DFT results

LDA run on SiGe4C (No. 156) finished: stiffness matrix element C33 = 229.9 GPa, stiffness matrix element C44 = 60.56 GPa, Poisson's ratio (Hill) = 0.229, Vickers hardness (empirical model) = 9.576 GPa, aggregate compressional wave velocity VP = 5.938 km/s, speed of sound (shear waves, polycrystal) = 3.521 km/s
PBEsol run on Al2In2PSb3 (No. 156) finished: stiffness matrix element C33 = 106.5 GPa, stiffness matrix element C44 = 19.68 GPa, Poisson's ratio (Hill) = 0.304, Vickers hardness (empirical model) = 3.503 GPa, aggregate compressional wave velocity VP = 4.143 km/s, speed of sound (shear waves, polycrystal) = 2.199 km/s
PBEsol run on Sr4ZnIn (P4/mmm) finished: stiffness matrix element C33 = 29.40 GPa, stiffness matrix element C44 = 14.67 GPa, free-carrier plasma energy averaged over all directions = 3.284 eV, ħω_p,ab = 3.431 eV, unscreened plasma frequency along c = 2.969 eV, product of resistivity and electron mean free path, averaged over directions = 23.43 10⁻¹⁶ Ω m²
PBEsol run on Ta4GeSiN2 (No. 187) finished: stiffness matrix element C33 = 344.6 GPa, stiffness matrix element C44 = 174.9 GPa, Poisson's ratio (Hill) = 0.344, aggregate compressional wave velocity VP = 5.156 km/s, speed of sound (shear waves, polycrystal) = 2.516 km/s, elastic Debye temperature θD = 353.2 K
PBEsol run on SnCu2Mg (No. 123) finished: stiffness matrix element C33 = 118.5 GPa, stiffness matrix element C44 = 34.63 GPa, Poisson's ratio (Hill) = 0.352, aggregate compressional wave velocity VP = 4.300 km/s, speed of sound (shear waves, polycrystal) = 2.055 km/s, elastic Debye temperature θD = 273.4 K
PBEsol run on Ta2ZrHfGe2 (No. 107) finished: stiffness matrix element C33 = 329.1 GPa, stiffness matrix element C44 = 80.40 GPa, Poisson's ratio (Hill) = 0.317
PBEsol run on Pt6Ge2Si (P-62m) finished: stiffness matrix element C33 = 234.7 GPa, stiffness matrix element C44 = 80.93 GPa, Poisson's ratio (Hill) = 0.401, aggregate compressional wave velocity VP = 4.096 km/s, speed of sound (shear waves, polycrystal) = 1.662 km/s, elastic Debye temperature θD = 227.8 K
PBEsol run on Cu3NiY4 (No. 123) finished: stiffness matrix element C33 = 134.3 GPa, stiffness matrix element C44 = 37.37 GPa, Poisson's ratio (Hill) = 0.296, aggregate compressional wave velocity VP = 4.579 km/s, speed of sound (shear waves, polycrystal) = 2.465 km/s, elastic Debye temperature θD = 303.5 K
SOGGA run on CdMgO2 (No. 160) finished: stiffness matrix element C33 = 208.4 GPa, stiffness matrix element C44 = 21.59 GPa, Poisson's ratio (Hill) = 0.385, aggregate compressional wave velocity VP = 5.374 km/s, speed of sound (shear waves, polycrystal) = 2.327 km/s, elastic Debye temperature θD = 325.4 K
r²SCAN run on BSi2Sb (I-42d) finished: stiffness matrix element C33 = 166.1 GPa, stiffness matrix element C44 = 92.43 GPa, Poisson's ratio (Hill) = 0.191, aggregate compressional wave velocity VP = 6.860 km/s, speed of sound (shear waves, polycrystal) = 4.241 km/s, elastic Debye temperature θD = 526.3 K
PBEsol run on NbTaAg6S8 (No. 115) finished: stiffness matrix element C33 = 64.94 GPa, stiffness matrix element C44 = 9.25 GPa, Poisson's ratio (Hill) = 0.290, aggregate compressional wave velocity VP = 3.231 km/s, speed of sound (shear waves, polycrystal) = 1.757 km/s, elastic Debye temperature θD = 196.3 K
PBEsol run on Cu2InGaO4 (P-6m2) finished: stiffness matrix element C33 = 413.4 GPa, stiffness matrix element C44 = 23.21 GPa, Poisson's ratio (Hill) = 0.363, aggregate compressional wave velocity VP = 5.673 km/s, speed of sound (shear waves, polycrystal) = 2.630 km/s, elastic Debye temperature θD = 382.6 K
PBEsol run on Pt2IrCu3 (P4/mmm) finished: stiffness matrix element C33 = 258.6 GPa, stiffness matrix element C44 = 103.2 GPa, free-carrier plasma energy averaged over all directions = 6.106 eV, ħω_p,ab = 6.625 eV, unscreened plasma frequency along c = 4.908 eV, product of resistivity and electron mean free path, averaged over directions = 6.316 10⁻¹⁶ Ω m²
LDA run on Zr2Ge (I4/mcm) finished: stiffness matrix element C33 = 249.6 GPa, stiffness matrix element C44 = 114.7 GPa, Poisson's ratio (Hill) = 0.222, aggregate compressional wave velocity VP = 5.880 km/s, speed of sound (shear waves, polycrystal) = 3.517 km/s, elastic Debye temperature θD = 434.8 K
PBEsol run on NiCu2In4 (R-3m) finished: stiffness matrix element C33 = 110.2 GPa, stiffness matrix element C44 = 36.02 GPa, Poisson's ratio (Hill) = 0.367, aggregate compressional wave velocity VP = 3.769 km/s, speed of sound (shear waves, polycrystal) = 1.729 km/s, elastic Debye temperature θD = 217.8 K
PBEsol run on Ga7As6Sb (No. 119) finished: stiffness matrix element C33 = 103.8 GPa, stiffness matrix element C44 = 50.79 GPa, Poisson's ratio (Hill) = 0.244, Vickers hardness (empirical model) = 6.143 GPa, aggregate compressional wave velocity VP = 4.737 km/s, speed of sound (shear waves, polycrystal) = 2.756 km/s